DFT results

With r2SCAN with spin–orbit coupling, we obtain for Ni2Pt3Ag (P-3m1, no. 164) an orbital moment μ_L of Ni for spins parallel to the c axis of 0.046 μB and a nickel orbital moment m_orb for S ∥ a of 0.017 μB.
With r²SCAN, we obtain for the 197Au Mössbauer spectrum of YAuSnS3 (Pnma) an electric quadrupole splitting at the gold nucleus of -5.17 mm/s, an EFG V_zz (Au) of -48.7 ×10²¹ V/m² and an asymmetry parameter of the electric field gradient at Au of 0.01.
With HSE06 with spin–orbit coupling, we obtain for conduction-band electrons in SrSnP (P4/nmm, no. 129) a Seebeck coefficient α for a doping density of 1e+18/cm³ at 900 K of -7 μV/K, a Seebeck coefficient α for a doping density of 1e+19/cm³ at 900 K of -7 μV/K and a Seebeck coefficient α for a doping density of 1e+21/cm³ at 900 K of -4 μV/K.
Calculations on La2Ga (Immm) with r²SCAN yield a resistivity–mean free path product along the worst axis of 37.3 ×10⁻¹⁶ Ω m².